| Compound | Symmetry | Functional | Remark | Result |
|---|---|---|---|---|
| Sc$_6$CP$_2$ | #14 | DFT (r2SCAN) | - | largest atomic moment 0.15 μB; magnetisation 0.11 T; size of the spin polarisation at Fermi level 10 % |
| GaRu$_2$Tc | Fm$\bar{3}$m | DFT (r2SCAN) | - | largest atomic moment 1.50 μB; magnetisation 0.00 T; size of the spin polarisation at Fermi level 0.00 %; lead of parallel spins over the best other order -85 meV per magnetic atom |
| Co$_5$Al$_3$ | #65 | DFT (r2SCAN) | - | largest atomic moment 2.22 μB; magnetisation 0.76 T; size of the spin polarisation at Fermi level 83 %; lead of parallel spins over the best other order 58 meV per magnetic atom |
| ErFe4Ge2 | No. 58 | DFT (r2SCAN) | 4f moments left out | largest atomic moment 2.68 μB; magnetisation 1.09 T; size of the spin polarisation at Fermi level 14 %; lead of parallel spins over the best other order 19 meV per magnetic atom |
| LiNi$_2$H$_3$P$_4$O$_{14}$ | #9 | r2SCAN+U | the magnetic order is undecided | largest atomic moment 1.74 μB; magnetisation 0.18 T; lead of parallel spins over the best other order 0.0 meV per magnetic atom |
| KGdS4 | P4/nbm | DFT (r2SCAN) | - | largest atomic moment 6.99 μB; magnetisation 0.00 T; lead of parallel spins over the best other order -4 meV per magnetic atom |
| Li$_3$CuFe$_2$O$_6$ | #12 | r2SCAN+U | - | largest atomic moment 3.98 μB; magnetisation 0.00 T; lead of parallel spins over the best other order -7 meV per magnetic atom |
| K2Ni3Ge5O14 | P-1 | r2SCAN+U | - | largest atomic moment 1.69 μB; magnetisation 0.00 T; lead of parallel spins over the best other order -5 meV per magnetic atom |
| MnIn$_2$F$_6$ | #74 | r2SCAN+rVV10 | - | largest atomic moment 4.16 μB; magnetisation 0.00 T; lead of parallel spins over the best other order -12 meV per magnetic atom |
| Ti$_4$Mn$_3$Pt | #47 | DFT (r2SCAN) | - | largest atomic moment 1.31 μB; magnetisation 0.09 T; size of the spin polarisation at Fermi level 66 % |
| HfFeAl5 | P4/mmm | DFT (r2SCAN) | - | largest atomic moment 1.27 μB; magnetisation 0.00 T; size of the spin polarisation at Fermi level 0.00 %; lead of parallel spins over the best other order -35 meV per magnetic atom |
| MnNi$_{15}$Ge$_4$ | #123 | DFT (r2SCAN) | the magnetic order is undecided | largest atomic moment 3.60 μB; magnetisation 0.39 T; size of the spin polarisation at Fermi level 53 %; lead of parallel spins over the best other order 1 meV per magnetic atom |
| MgZr$_3$Co$_8$ | #160 | DFT (r2SCAN) | - | largest atomic moment 1.51 μB; magnetisation 0.63 T; size of the spin polarisation at Fermi level 45 %; lead of parallel spins over the best other order 34 meV per magnetic atom |
| Co$_2$RuGa | #225 | DFT (r2SCAN) | - | largest atomic moment 1.71 μB; magnetisation 1.14 T; size of the spin polarisation at Fermi level 46 %; lead of parallel spins over the best other order 127 meV per magnetic atom |
| NiRh3 | P63/mmc | DFT (r2SCAN) | - | largest atomic moment 1.07 μB; magnetisation 0.70 T; size of the spin polarisation at Fermi level 26 %; lead of parallel spins over the best other order 55 meV per magnetic atom |
| CoRu$_3$ | #221 | DFT (r2SCAN) | - | largest atomic moment 1.04 μB; magnetisation 0.00 T; size of the spin polarisation at Fermi level 0.00 %; lead of parallel spins over the best other order -14 meV per magnetic atom |
| ZrMn$_6$GaSn$_5$ | #187 | DFT (r2SCAN) | - | largest atomic moment 3.52 μB; magnetisation 0.00 T; size of the spin polarisation at Fermi level 0.00 %; lead of parallel spins over the best other order -11 meV per magnetic atom |
| MgTi2O4 | P41 | r2SCAN+U | - | largest atomic moment 0.67 μB; magnetisation 0.00 T; lead of parallel spins over the best other order -3 meV per magnetic atom |
| Tm$_2$CuO$_4$ | #14 | r2SCAN+U | 4f moments left out | largest atomic moment 0.57 μB; magnetisation 0.00 T; lead of parallel spins over the best other order -152 meV per magnetic atom |
| Fe$_5$GaGe$_2$ | #139 | DFT (r2SCAN) | - | largest atomic moment 2.80 μB; magnetisation 1.52 T; size of the spin polarisation at Fermi level 40 %; lead of parallel spins over the best other order 64 meV per magnetic atom |
| Mg3NiO4 | I4/mmm | r2SCAN+U | - | largest atomic moment 1.66 μB; magnetisation 0.00 T; lead of parallel spins over the best other order -93 meV per magnetic atom |
| Y$_5$Sc$_4$GaGe$_3$ | #8 | DFT (r2SCAN) | the magnetic order is undecided | largest atomic moment 0.31 μB; magnetisation 0.16 T; size of the spin polarisation at Fermi level 37 %; lead of parallel spins over the best other order 1 meV per magnetic atom |
| CuNiMnO$_4$ | #95 | r2SCAN+U | - | largest atomic moment 2.66 μB; magnetisation 0.66 T; lead of parallel spins over the best other order 4 meV per magnetic atom |
| CaCrTeO$_6$ | #9 | r2SCAN+U | - | largest atomic moment 1.68 μB; magnetisation 0.00 T; lead of parallel spins over the best other order -1 meV per magnetic atom |